Computed values

Formula & Case & Functional & Remark & Result \\
\hline
interstitial Cl in amorphous In-Ga oxide (In:Ga = 1:2) & at a site where it rests at charge -1 as a chloride ion, with Cl bonded to Ga at 2.62 Å, In at 2.81 Å, In at 2.83 Å, Fermi level at the conduction band minimum, against ½Cl2 & DD-PBE0 & a learned potential made the glass; not checked against measurements; one site in one model & formation energy in charge state -1 -1.16 eV \\
N_O point defect close to the interface of amorphous Al$_2$O$_3$ on amorphous In$_3$GaZn$_2$O$_8$ & 6.9 Å into the amorphous In3GaZn2O8 from interface 1, at a site bonded to 1 Ga + 1 In + 2 Zn, Fermi level at the VBM of amorphous In3GaZn2O8, against N2 molecules and O2 molecules & HISS & one site in one model; includes a wider rearrangement of the stack; not converged with the cell's size; its depth differs with its charge; not checked against measurements & defect formation energy in charge state +4 -4.59 eV \\
Cu(CH3CH(CH2)CH3) adsorbed on Al/Cu-terminated θ-CuAl2(101) & - & r2SCAN+rVV10//rev-vdW-DF2 & the same calculation in rev-vdW-DF2 missed its lab check; a bond is so stretched that an adsorbate may be little more than its pieces & reaction energy of formation from solid copper, gaseous CH$_4$ and gaseous H$_2$ 2.40 eV \\
SiH3SiH2 adsorbed on Si-terminated tetragonal WSi2(112) precovered with 4.8 CH3 per nm² & 1.24 nm² cell & optB88-vdW//rev-vdW-DF2 & the same calculation in rev-vdW-DF2 missed its lab check on clean surfaces; the layer rearranges into a higher form than its reference, and a lower one may exist & ΔE$_f$ [SiH$_4$(g)/H$_2$(g) reference] 0.38 eV; ΔE$_{ads}$ relative to the clean surface (positive = weaker adsorption) 1.35 eV \\